Computed values

At the PBEsol level, Be2ZnCdO4 (Pm) (-1% uniaxial strain along [100]) shows an energy relative to the unstrained cell of 0.648 meV/atom and a uniaxial stress, positive in tension of -1.768 GPa.
At the PBEsol level, SnBi (I-4m2, no. 119) (+3.6% biaxial strain parallel to (100)) (remark: doubtful) shows an energy relative to the unstrained cell of 4.980 meV/atom.
At the r2SCAN level, anti-K2NiF4-type Ba4Sb2O (uniaxial [110] strain of +3%) shows an energy relative to the unstrained cell of 5.684 meV/atom and a uniaxial stress, positive in tension of 1.700 GPa.
According to r2SCAN+D3(BJ)-ATM, ordered ZnSe0.5S0.5 (P3m1, no. 156) (uniaxial [11-20] strain of +1%) has an energy relative to the unstrained cell of 0.564 meV/atom and a uniaxial stress, positive in tension of 0.862 GPa.
At the PET-OMat-S (machine-learned potential) level, ordered Sc0.5Al0.5N (Cm, no. 8) (uniaxial [001] strain of -3%) shows an energy relative to the unstrained cell of 1.618 meV/atom and a uniaxial stress, positive in tension of -1.255 GPa.
At the PET-MAD-S 1.6 (machine-learned potential) level, Cu6TeSe5 (P3m1) (-1% biaxial strain in the (0001) plane) shows an energy relative to the unstrained cell of 1.690 meV/atom and a mean in-plane stress, positive in tension of -1.325 GPa.
According to GFN1-xTB (tight binding), CoNi3Si8 (R-3m, no. 166) (+1% biaxial strain parallel to (0001)) has an energy relative to the unstrained cell of 1.397 meV/atom and a mean in-plane stress, positive in tension of 1.519 GPa.
At the PBE level, Tl2LiInCl6 (P-3m1) (+2% uniaxial strain along [0001]) shows an energy relative to the unstrained cell of 0.654 meV/atom and a uniaxial stress, positive in tension of 0.479 GPa.
According to PET-OMAD-S (machine-learned potential), YSc2In2N5 (R-3m, no. 166) (+1.6% biaxial strain parallel to (0001)) has an energy relative to the unstrained cell of 7.484 meV/atom and a mean in-plane stress, positive in tension of 5.931 GPa.
According to MACE-MPA-0 (machine-learned potential), RuCoNiSi6 (P3m1) (+0.75% biaxial strain in the (0001) plane) has an energy relative to the unstrained cell of 0.919 meV/atom and a mean in-plane stress, positive in tension of 1.420 GPa.
At the SevenNet-l3i5+D3(BJ) (machine-learned potential) level, Ge2SiN4 (P21/m, no. 11) (-0.8% biaxial strain parallel to (010)) shows an energy relative to the unstrained cell of 1.971 meV/atom and a mean in-plane stress, positive in tension of -3.382 GPa.
At the PBEsol level, ilmenite-type LiNbO3 (R-3) (-2.25% biaxial strain in the (0001) plane, other dimensions held) shows an energy relative to the unstrained cell of 12.78 meV/atom and a mean in-plane stress, positive in tension of -8.004 GPa.